DFT results

formula & symmetry & system & method & result & measured \\
\hline
Li8NbSe6 & R-3 & double counting: fixed, bands: r2scan, kelvin: 600 & r2SCAN+DMFT at 600 K with a fixed double counting & magnetic ions' share of the states at the poorer edge of the gap by DMFT, taken as 0 if there is no gap or a wide band sets it 0.00 % & - \\
Fe$_3$Al$_2$B$_2$ & Cmmm & (0 6 1) surface & r2SCAN & surface energy 1.96 J/m2 & - \\
LiMn$_2$H$_4$ & Fd-3m & - & r2SCAN & net magnetic moment 0.76 μB/atom & - \\
ScMo(BO$_3$)$_2$ & C2/c & - & r2SCAN & net magnetic moment 0.00 μB/atom & - \\
BiCrGeO$_5$ & Pbam & - & r2SCAN+U & calculated band gap 1.79 eV & - \\
TaCo6Zn & Fm-3m & - & r2SCAN & density 10.58 g/cm³; energy above competing phases 177 meV/atom; cohesive energy 4.65 eV/atom; states at Fermi level 0.83 per eV per atom & - \\
Fe$_4$SnSe$_3$S$_2$ & Cmcm & - & r2SCAN+rVV10 & calculated band gap 0.00 eV & - \\
RbMn$_2$AsTe & I4mm & - & r2SCAN+rVV10 & volume 27.1 Å³/atom & - \\
MgCo$_4$NiSi$_2$ & P4/mmm & - & PBEsol & density 7.26 g/cm³; energy above competing phases 114 meV/atom; states at Fermi level 0.95 per eV per atom & - \\
Be$_5$B$_{12}$ & R3m & (11-23) surface & r2SCAN & surface energy 1.80 J/m2 & - \\
Cu$_2$Sn$_3$SiN$_4$ & P-42$_1$m & - & r2SCAN+rVV10 & volume 18.1 Å³/atom & - \\
TaMoMn$_4$Al$_2$ & P4/mmm & - & r2SCAN & largest atomic moment 3.25 μB; magnetisation 1.03 T; size of the spin polarisation at Fermi level 10 %; lead of parallel spins over the best other order 110 meV per magnetic atom & - \\
K$_2$Mn$_3$AlGe$_4$ & P4/nmm & - & r2SCAN & bulk modulus 51 GPa & - \\
NaCu$_3$Zn$_2$Ru$_2$O$_{12}$ & Pn-3 & - & r2SCAN+U & calculated least direct gap 0.36 eV & - \\
IrWSe$_5$ & P1 & non-spin-polarized & r2SCAN+rVV10 & calculated band gap 0.00 eV & - \\
BaCuCdAlSe4 & I-4 & - & DD-r2SCANH with spin-orbit coupling & excess of the least direct gap over the band gap by DD-r2SCANH 0.58 eV & - \\
CuFeTeO$_5$F & Pna2$_1$ & - & r2SCAN+U & bulk modulus 179 GPa & - \\
CmFe$_2$ & Fd-3m & - & r2SCAN & bulk modulus 102 GPa & - \\
TlBiSnO$_6$ & P312 & - & r2SCAN & formation energy -1.12 eV/atom & - \\
CuGa3O5 & C2/m & - & r2SCAN & net magnetic moment 0.00 μB/atom & - \\
SrAu$_5$Al$_2$As & Pmm2 & - & r2SCAN & calculated band gap 0.00 eV & - \\
Ti$_4$PbSiC$_2$ & P-6m2 & - & r2SCAN & density 6.59 g/cm³; energy above competing phases 65 meV/atom; cohesive energy 5.93 eV/atom; states at Fermi level 0.39 per eV per atom & - \\
RaRhCuH$_6$ & I4/mcm & - & r2SCAN & net magnetic moment 0.00 μB/atom & - \\
MnTiVO$_4$ & Imma & - & r2SCAN+U & formation energy -2.65 eV/atom & - \\
spinel Fe$_2$GeO$_4$ & - & start: HSE06 & G₀W₀@HSE06 & band gap by G0W0 from HSE06 2.55 eV; least direct gap within one spin by G0W0 from HSE06 2.57 eV; splitting of the conduction edge between the spins by G0W0 from HSE06 0.00 eV; splitting of the valence edge between the spins by G0W0 from HSE06 0.00 eV & optical gap = 2.3 eV (spinel, single crystal, approximate, optical absorption edge) \\
Li$_3$AlF$_6$ & P-3c1 & - & r2SCAN0 & net magnetic moment 0.00 μB/atom & - \\
MnAuGe & Cmcm & - & r2SCAN & bulk modulus 92 GPa & - \\
Ru$_2$IrO$_5$ & C2/c & - & r2SCAN & formation energy -0.92 eV/atom & - \\
SrFe5Ni4Si4 & I4/mcm & double counting: fixed, bands: pbesol, kelvin: 600 & PBEsol+DMFT at 600 K with a fixed double counting, paramagnetic & paramagnet's gap by DMFT 0.0 eV; mass enhancement by DMFT 2.55; electronic heat capacity coefficient γ by DMFT, per formula unit 135.3 mJ/(mol K²); paramagnet's largest lasting local moment along one axis by DMFT 1.33 μB; largest instantaneous local moment along one axis by DMFT 2.10 μB & - \\
Te$_2$Se$_2$O$_3$ & P-1 & - & r2SCAN+rVV10 & volume 22.9 Å³/atom & - \\
Cr$_3$OsO$_6$F$_2$ & P2 & - & r2SCAN+rVV10 & net magnetic moment 0.50 μB/atom & - \\
NiMnTi2N4 & Pmm2 & - & r2SCAN & largest atomic moment 3.00 μB; magnetisation 0.00 T; size of the spin polarisation at Fermi level 0.00 %; lead of parallel spins over the best other order -33 meV per magnetic atom & - \\